DFT results

[r2SCAN meta-GGA] La4Rh2Zn5 (P2/m): lightness (L*) = 80, CIELAB red-green coordinate a* = 0.00, yellowness (b*) = 5, chroma (C*ab) = 6
[r2SCAN meta-GGA] Ta2Mn (Cmcm): lightness (L*) = 82, CIELAB red-green coordinate a* = 0.00, yellowness (b*) = 0.00, chroma (C*ab) = 0.00
[r2SCAN meta-GGA] SrPd5Ag7 (Imm2): lightness (L*) = 78, CIELAB red-green coordinate a* = 1, yellowness (b*) = 4, chroma (C*ab) = 5
[r2SCAN meta-GGA] Sc3Sn (I4/mmm): lightness (L*) = 77, CIELAB red-green coordinate a* = -4, yellowness (b*) = 6, chroma (C*ab) = 7
[r2SCAN meta-GGA] Hf6Zr2N (Fm-3m): lightness (L*) = 81, CIELAB red-green coordinate a* = -3, yellowness (b*) = 9, chroma (C*ab) = 9
[r²SCAN+rVV10] La4GeSeS2 (P2/m): lightness (L*) = 59, CIELAB red-green coordinate a* = 3, yellowness (b*) = 3, chroma (C*ab) = 4
[r2SCAN meta-GGA] Zn2Ga3 (P-3m1): lightness (L*) = 94, CIELAB red-green coordinate a* = 1, yellowness (b*) = 1, chroma (C*ab) = 1
[r2SCAN meta-GGA] Sr6AgAu5 (Cmmm): lightness (L*) = 69, CIELAB red-green coordinate a* = -3, yellowness (b*) = 11, chroma (C*ab) = 11
[r2SCAN meta-GGA] MgPt2In4 (R-3m): lightness (L*) = 86, CIELAB red-green coordinate a* = 0.00, yellowness (b*) = 18, chroma (C*ab) = 18
[r2SCAN meta-GGA] Sr2Zn3GaSn4 (P-4m2): lightness (L*) = 80, CIELAB red-green coordinate a* = 1, yellowness (b*) = -1, chroma (C*ab) = 1
[r2SCAN meta-GGA] Mg3Ag4Ga4 (C2/m): lightness (L*) = 88, CIELAB red-green coordinate a* = 0.00, yellowness (b*) = 0.00, chroma (C*ab) = 1
[r2SCAN meta-GGA] Au2SiSb (R-3m): lightness (L*) = 92, CIELAB red-green coordinate a* = 0.00, yellowness (b*) = 0.00, chroma (C*ab) = 0.00